- Mg3MnO4 (Pmmm), (010) plane strained biaxially by +1.6%: rigid-ion Morse (force field) volume 10.1 Å³ per atom
- Zr4BN3 (Pm-3m): AM05 volume 12.3 Å³ per atom